compound; case; method; remark; result
α-cristobalite SiO2(101) with 4.9 single silanols per nm²; "etch step (*CH2)(*O)2SiF + CH3F(g) → (*CH2)(*O)SiF2 + *OCH3 (CH3F breaking the Si-O back bond; CH2 in place of one of the site's O neighbours), 1.63 nm² cell"; transition-state theory on RPBE//r²SCAN+rVV10; "r2SCAN+rVV10 missed its lab check on barriers; a lower path may exist"; "log₁₀ of the barrier-crossing rate (s⁻¹ per free site) from the gas phase at 25 °C and 1 Torr -60.3; log₁₀ of the barrier-crossing rate (s⁻¹ per free site) from the gas phase at 250 °C and 1 Torr -33.8; log₁₀ of the barrier-crossing rate (s⁻¹ per free site) from the gas phase at 600 °C and 1 Torr -19.5"
H-terminated Ge(111) (one H per surface Ge atom); etch step (*Ge)GeH(OH)2 + HF(g) → *GeH + GeHF(OH)2(g) (HF breaking the last Ge-Ge back bond), 1.25 nm² supercell; transition-state theory on RPBE//r²SCAN+rVV10; r2SCAN+rVV10 missed its lab check on barriers; "log₁₀ of the barrier-crossing rate (s⁻¹ per free site) from the gas phase at 25 °C and 1 Torr -23.1; log₁₀ of the barrier-crossing rate (s⁻¹ per free site) from the gas phase at 250 °C and 1 Torr -12.1; log₁₀ of the barrier-crossing rate (s⁻¹ per free site) from the gas phase at 600 °C and 1 Torr -6.1; log10 k (k in s⁻¹, reaction from the adsorbed state, 25 °C) -16.1; log10 k (k in s⁻¹, reaction from the adsorbed state, 250 °C) -3.7"